First-principles data

We ran r²SCAN on ψ-Au3In2 and found that its Fermi-level DOS projected onto Au 5d orbitals (per eV per Au atom) is 0.070, its Fermi-level DOS projected onto In 5s orbitals (per eV per In atom) is 0.10 and its Fermi-level DOS projected onto In 5p orbitals (per eV per In atom) is 0.30. We ran r²SCAN on SrLaPtAu [Amm2] and found that its Fermi-level DOS projected onto Sr 4d orbitals (per eV per Sr atom) is 0.55, its Fermi-level DOS projected onto La 5d orbitals (per eV per La atom) is 1.22, its Fermi-level DOS projected onto La 4f orbitals (per eV per La atom) is 0.11, its Fermi-level DOS projected onto Pt 5d orbitals (per eV per Pt atom) is 0.13 and its Fermi-level DOS projected onto Au 5d orbitals (per eV per Au atom) is 0.048. When Ba2Pt2Zn [Immm] is calculated with r²SCAN, the Fermi-level DOS projected onto Ba 5d orbitals (per eV per Ba atom) is 0.72, the Fermi-level DOS projected onto Pt 5d orbitals (per eV per Pt atom) is 0.19 and the Fermi-level DOS projected onto Zn 3d orbitals (per eV per Zn atom) is 0.009. When ordered W0.5Mo0.5Cr [No. 225] is calculated with r²SCAN, the Fermi-level DOS projected onto W 5d orbitals (per eV per W atom) is 0.24, the Fermi-level DOS projected onto Mo 4d orbitals (per eV per Mo atom) is 0.31 and the Fermi-level DOS projected onto Cr 3d orbitals (per eV per Cr atom) is 0.57.